Task: estimate the ωB97M-V/SMD//B3LYP-D4 result for H₂O₂ + Ga(OH)₂(NHGaF₂(H₂O))(H₂O) = GaF₂(OOH)(H₂O) + Ga(OH)₂(NH₂)(H₂O) (aqueous, left to right) (un-ionized molecules at 1 M in pure water, without explicit solvation) (remark: checked against only a few measurements).
Answer: reaction free energy at 25 °C 13.2 kJ mol⁻¹ and ΔE_elec of reaction 28.9 kJ mol⁻¹

Q: What does RPBE//r2SCAN+rVV10 give for the reaction O-Sb(NMe2)2* + H2S → O-Sb(NMe2)(SH)* + HNMe2 (co-reactant's ligand exchange; following O-H* + Sb(NMe2)3 → O-Sb(NMe2)2* + HNMe2; the grafted Sb is bonded to one O of the surface) on OH-terminated α-cristobalite SiO₂(101), 4.9 single SiOH/nm² (1.63 nm² simulation cell) (remark: r2SCAN+rVV10 missed its lab check on barriers)?
A: The activation barrier from the adsorbed state is 0.38 eV, the transition state energy with respect to the isolated reactants is 0.30 eV, the reverse activation energy from the adsorbed products is 0.63 eV and the overall energy barrier including desorption (largest rise from any state to a later one) is 0.38 eV.

Task: estimate the HSE06 on r2SCAN geometries result for the 42 In atoms in amorphous In-Ga-Zn oxide (In:Ga:Zn = 3:1:1) (defect-free, quenched sample 5) (remark: such values missed their lab check, which had only other elements; a learned potential made the glass).
Answer: all-site mean magnitude of C_Q (e²qQ/h) for ¹¹⁵In 217 MHz, ¹¹⁵In QCC C_Q (mean magnitude over the 19 atoms with an oxygen coordination number of 5) 224 MHz and ¹¹⁵In QCC C_Q (mean magnitude over the 21 atoms with an oxygen coordination number of 6) 207 MHz

Task: estimate the HSE result for a Pt atom occupying an Al lattice site in wurtzite AlN (total magnetic moment 1 μB for q = -2 and 0 μB for q = -3).
Answer: E(3-/2-) - E_VBM 4.28 eV and E_CBM - E(3-/2-) 1.31 eV